{"formula": "As2BaPd2", "sg": "No. 139", "xc": "r²SCAN", "compression modulus [GPa]": 82}
{"formula": "Au2CNTa4", "sg": "No. 164", "xc": "r²SCAN", "compression modulus [GPa]": 236}
{"formula": "PbZr3O4F6", "sg": "Fm-3m", "xc": "r²SCAN", "compression modulus [GPa]": 175}
{"formula": "HP2", "sg": "No. 12", "xc": "r²SCAN+rVV10", "compression modulus [GPa]": 22}